r²SCAN predicts that Ru incorporated on the Si sublattice (RuSi) in hexagonal YSi2 (substitution level 1/16) has a substitution energy of -2.3 eV.

rVV10 predicts that Ta incorporated on the Nb sublattice (TaNb) in trigonal ZrNbTe4 in P-3m1 (substitution level 1/4) has a substitution energy of 0.3 eV.

PET-MAD-S 1.6 (machine-learned potential) predicts that vanadium incorporated on the Ta sublattice in tetragonal HfZrTa2Ge2 in I4mm (substitution level 1/10) has a substitution energy of -0.2 eV.

PET-OMat-S (machine-learned potential) gives Cu incorporated on the Au sublattice (CuAu) in tetragonal Ba2CaAu in P4/mmm (substitution level 1/8) a substitution energy of 1.6 eV.

PBEsol predicts that As incorporated on the Ge sublattice (AsGe) (next to 6 Pd and 3 Sc) in trigonal ScPdGe in P31m (substitution level 1/9) has a substitution energy of -0.1 eV.

r²SCAN gives Si incorporated on the Al sublattice (SiAl) in hexagonal La3TiAlS7 in P63 (substitution level 1/4) a substitution energy of 2.1 eV.

r2SCAN+rVV10 predicts that Pt incorporated on the Ru sublattice (PtRu) in tetragonal BaLaRu2Ge2 in P4mm (substitution level 1/8) has a substitution energy of -0.8 eV.

r²SCAN predicts that Zn incorporated on the Fe sublattice (ZnFe) in tetragonal KLaFe2O6 in P4/mmm (substitution level 1/8) has a substitution energy of 1.3 eV.

r2SCAN+rVV10 predicts that K incorporated on the Sr sublattice (KSr) in cubic Sr2TiRuO6 in Fm-3m (substitution level 1/8) (remark: doubtful: it includes the strain energy of another functional's geometry) has a substitution energy of 3.0 eV.

rMS-RPBEl predicts that Ga incorporated on the Cu sublattice (GaCu) in stannite Cu2ZnGeSe4 in I-42m (substitution level 1/8) (remark: doubtful: it includes the strain energy of another functional's geometry) has a substitution energy of 0.5 eV.

PBEsol predicts that Pd incorporated on the W sublattice (PdW) (site 2 of 2) in orthorhombic TiW2NbO8 in Pmm2 (substitution level 1/4) has a substitution energy of 0.0 eV.

SevenNet-l3i5 (machine-learned potential) predicts that S incorporated on the Se sublattice (SSe) (3-fold site) in rhombohedral Pt4CuSe8 in R-3m (substitution level 1/16) has a substitution energy of 0.0 eV.

PET-OMat-S (machine-learned potential) gives Ir incorporated on the Pt sublattice (IrPt) in cubic LiLaPtSn in F-43m (substitution level 1/8) a substitution energy of 1.0 eV.

vdW-DF-cx gives Bi incorporated on the Te sublattice (BiTe) (site 2 of 2) in triclinic Ga8Te2Se5S in P1 (substitution level 1/4) (remark: doubtful: it includes the strain energy of another functional's geometry) a substitution energy of 1.1 eV.

AM05 predicts that Ge incorporated on the Ta sublattice (GeTa) in α-Ta2C (substitution level 1/18) (remark: doubtful: it includes the strain energy of another functional's geometry) has a substitution energy of 3.3 eV.

r²SCAN gives V substituting for Ag in AgAlTe2 in I-42d (1 in 8) a substitution energy of 1.1 eV.

HSE06 predicts that In incorporated on the Tl sublattice (InTl) in trigonal PdTl2F6 in P-3m1 (substitution level 1/6) has a substitution energy of 0.5 eV.

HSE06 gives Li incorporated on the Pd sublattice (LiPd) (site 1 of 3) in orthorhombic Sr2Pd4ZnP3 in C222 (substitution level 1/12) a substitution energy of -0.2 eV.

r2SCAN+D3(BJ) gives Ta incorporated on the Mo sublattice (TaMo) (next to 6 S) in orthorhombic Mo3ReS6Se2 in Imm2 (substitution level 1/6) a substitution energy of -2.1 eV.

r²SCAN predicts that K incorporated on the Sr sublattice (KSr) (site 2 of 2) in trigonal Sr3ScTa2O9 in P-3m1 (substitution level 1/6) has a substitution energy of 0.6 eV.

HSE06 gives Al incorporated on the B sublattice (AlB) (site 2 of 3) in triclinic KB3S5 in P1 (substitution level 1/12) (remark: doubtful: it includes the strain energy of another functional's geometry) a substitution energy of -1.0 eV.

LDA gives Sn incorporated on the Ga sublattice (SnGa) (site 3 of 4) in triclinic Ga2PAs in P1 (+2% equibiaxial strain in (010) ∥ cubic {110}, replacing 1 in every 16) (remark: doubtful: it includes the strain energy of another functional's geometry) a substitution energy of 1.3 eV.

MACE-MPA-0 (machine-learned potential) predicts that Al incorporated on the Si sublattice (AlSi) in orthorhombic TaCoSi in Pnma (substitution level 1/8) has a substitution energy of 1.4 eV.

r2SCAN+SOC gives In incorporated on the Zn sublattice (InZn) in hexagonal BaPtZn in P63/mmc (substitution level 1/12) (remark: doubtful: it includes the strain energy of another functional's geometry) a substitution energy of 0.1 eV.